Computed values

A substitutional Pb impurity at the As site in luzonite (Cu<sub>3</sub>AsS<sub>4</sub>) (1 out of 4) was studied in PET-OMat-S (machine-learned potential), where its energy of substitution equals -0.07 eV.

A substitutional Sb impurity at the As site (site 3 of 4) in In<sub>2</sub>Ga<sub>2</sub>Al<sub>3</sub>As<sub>7</sub> [Cm, no. 8] (1 out of 14) was studied in WC (remark: doubtful: it includes the strain energy of another functional's geometry), where its energy of substitution equals 0.67 eV.

A substitutional Ni impurity at the Rh site in ScRh<sub>2</sub>CoB [P4/mmm, no. 123] (1 out of 12) was studied in SevenNet-l3i5 (machine-learned potential), where its energy of substitution equals 0.42 eV.

Within hybrid DFT (HSE06), a neutral Ta vacancy defect in TaRu<sub>2</sub>Pt [P4/mmm, no. 123] (32 atoms per supercell, pure elements as reference) (remark: doubtful: it includes the strain energy of another functional's geometry) is found to have a formation energy of 6.28 eV.